Simulation summary

formula; space group; functional; remark; E_f [eV per atom]
hexagonal Ta₂SnBa₃O₉; P6₃/mmc; AM05; doubtful: it includes the strain energy of another functional's geometry; -2.81
monoclinic Ni₂WTiSi₄; P2/m; MACE-MPA-0 (machine-learned potential); -; -0.35
tetragonal Hf₂LaNaO₆; P4/mmm; PBEsol; -; -3.33
orthorhombic AlGa₂P₃; C222₁; PBEsol; doubtful: it includes the strain energy of another functional's geometry; -0.45
trigonal In₂CS; P3m1; rSCAN; -; 0.10
triclinic ordered SnS₀.₂₅Se₀.₇₅; P1̄; MACE-MPA-0 (machine-learned potential); doubtful: it includes the strain energy of another functional's geometry; -0.42
tetragonal MgCuPb₂O₄; P4/mmm; r2SCAN; -; -1.05
tetragonal Ti₂CaSrO₆; P4/mmm; SevenNet-0 (machine-learned potential); -; -3.15